With r2SCAN+rVV10, we obtain for CoNb2 (101) (I4/mcm, no. 140) (5.7 Å film) a DOS within ~0.2 eV of EF of 1.181 states/eV per atom.
Calculations on the (311) face of palladium (Pd) (3.5 Å film) with vdW-DF-C09 yield a DOS within ~0.2 eV of EF of 2.054 states/eV per atom.
With HSE06 hybrid DFT, we obtain for Ti3AuAl2 (Cmmm) a DOS within ~0.2 eV of EF of 0.640 states/eV per atom.
With r2SCAN meta-GGA, we obtain for RhRuHf2 (110) (P4/mmm, no. 123) (4.5 Å film) a DOS within ~0.2 eV of EF of 0.654 states/eV per atom.
With r2SCAN meta-GGA, we obtain for In2MgSr2 (100) (P4/mbm, no. 127) (7.9 Å film) a DOS within ~0.2 eV of EF of 0.730 states/eV per atom.
With r2SCAN meta-GGA, we obtain for Zn4Sc5La (P4/mmm, no. 123) a DOS within ~0.2 eV of EF of 0.889 states/eV per atom.
Calculations on Nb2TiN3 (11-20) (P-6m2, no. 187) (5.8 Å film) with r2SCAN meta-GGA yield a DOS within ~0.2 eV of EF of 0.547 states/eV per atom.
With SCAN+rVV10, we obtain for Nb5S2 (I4/mmm) a DOS within ~0.2 eV of EF of 0.664 states/eV per atom.
Calculations on GaCuV2 (010) (P21/m, no. 11) (6.2 Å film) with r2SCAN+rVV10 yield a DOS within ~0.2 eV of EF of 0.753 states/eV per atom.
Calculations on the (10-10) surface of Ti3Ir2Ge3 (P-62m) (6.1 Å film) with r2SCAN+SOC yield a DOS within ~0.2 eV of EF of 0.759 states/eV per atom.
Calculations on Sc3GeTe2 (001) (Fddd, no. 70) (12.0 Å film) with DFT (PBEsol) yield a DOS within ~0.2 eV of EF of 0.626 states/eV per atom.
With optPBE-vdW, we obtain for AlNb2Ta (110) (P4/mmm, no. 123) (4.8 Å film) a DOS within ~0.2 eV of EF of 1.315 states/eV per atom.
With r2SCAN meta-GGA, we obtain for PdYMg (001) (Pnma, no. 62) (4.3 Å film) (remark: doubtful) a DOS within ~0.2 eV of EF of 0.467 states/eV per atom.
Calculations on Bi2Hg (10-10) (P-3m1, no. 164) (7.8 Å film) with DFT (PBEsol) (remark: doubtful) yield a DOS within ~0.2 eV of EF of 0.392 states/eV per atom.
Calculations on NiMoSi (100) (Pnma, no. 62) (8.9 Å film) with HSE06 hybrid DFT yield a DOS within ~0.2 eV of EF of 0.370 states/eV per atom.
Calculations on NiIr2Ca2 (100) (Immm, no. 71) (8.7 Å film) with DFT-LDA (remark: doubtful) yield a DOS within ~0.2 eV of EF of 0.834 states/eV per atom.
Calculations on ZnFe5 (Cmmm, no. 65) with DFT (PBEsol) yield a DOS within ~0.2 eV of EF of 0.819 states/eV per atom, a spin polarization near the Fermi level of -3.59 % and a largest local spin magnetic moment μ_spin of 2.284 μB.
Calculations on PdTa2 (100) (Fmmm, no. 69) (12.7 Å film) with optB88-vdW yield a DOS within ~0.2 eV of EF of 0.910 states/eV per atom.
With DFT (PBEsol), we obtain for the (10-10) surface of Fe2Co2PtNi (P-3m1) (14.0 Å film) a DOS within ~0.2 eV of EF of 0.784 states/eV per atom, a spin polarization near the Fermi level of -54.10 % and a largest local spin magnetic moment μ_spin of 2.947 μB.
Calculations on SnFe8 (100) (I4/mmm, no. 139) (11.3 Å film) with HSE06 hybrid DFT yield a DOS within ~0.2 eV of EF of 0.308 states/eV per atom, a spin polarization near the Fermi level of -30.12 % and a largest local spin magnetic moment μ_spin of 3.319 μB.
With SG4, we obtain for Sn3Au2 (P63/mmc, no. 194) a DOS within ~0.2 eV of EF of 0.437 states/eV per atom.
Calculations on Ni2IrSb6 (P-31m, no. 162) with DFT (PBEsol) yield a DOS within ~0.2 eV of EF of 0.312 states/eV per atom, a Hill shear modulus of 68.60 GPa, a Young's modulus (Voigt–Reuss–Hill average) of 170.5 GPa, an elastic stiffness constant C11 of 207.9 GPa, an elastic stiffness constant C12 of 73.05 GPa and an elastic stiffness constant C13 of 74.61 GPa.
Calculations on Heusler SnNi2Zr (110) (11.0 Å film) with DFT-LDA yield a DOS within ~0.2 eV of EF of 0.785 states/eV per atom.
With HSE06 hybrid DFT, we obtain for In3Zr2Sc (100) (Cmmm, no. 65) (8.8 Å film) a DOS within ~0.2 eV of EF of 0.660 states/eV per atom.
Calculations on NbW3 (Fm-3m) with HSE12s+SOC yield a DOS within ~0.2 eV of EF of 0.299 states/eV per atom and a mean Fermi velocity ⟨vF⟩ of 8.382 10⁵ m/s.
Calculations on FeRu2Nb (110) (P4/mmm, no. 123) (11.0 Å film) with LDA (VWN) yield a DOS within ~0.2 eV of EF of 1.015 states/eV per atom, a spin polarization near the Fermi level of -9.42 % and a largest local spin magnetic moment μ_spin of 2.913 μB.
With DFT (PBEsol), we obtain for Al4CoRu3 (100) (I4/mmm, no. 139) (4.2 Å film) a DOS within ~0.2 eV of EF of 1.237 states/eV per atom, a spin polarization near the Fermi level of -33.07 % and a largest local spin magnetic moment μ_spin of 1.271 μB.
With MGGAC, we obtain for Al3Ga2IrSc3 (10-10) (P-62m, no. 189) (23.0 Å film) a DOS within ~0.2 eV of EF of 0.375 states/eV per atom.
Calculations on the (001) surface of rock-salt YSb (Fm-3m) (18.4 Å film) with r2SCAN meta-GGA yield a DOS within ~0.2 eV of EF of 0.078 states/eV per atom.
With vdW-DF-cx, we obtain for Pt4Rh3Cr2 (001) (C2/m, no. 12) (15.3 Å film) (remark: not the ground state) a DOS within ~0.2 eV of EF of 1.479 states/eV per atom, a spin polarization near the Fermi level of 23.03 % and a largest local spin magnetic moment μ_spin of 2.470 μB.
Calculations on a (001) surface slab of Ga2Ti (about 12 Å thick, with In for the outermost Ga) with r2SCAN meta-GGA yield a DOS within ~0.2 eV of EF of 0.417 states/eV per atom.
With vdW-DF-cx, we obtain for Ti2CoGe2 (100) (P4/mbm, no. 127) (12.1 Å film) a DOS within ~0.2 eV of EF of 0.637 states/eV per atom.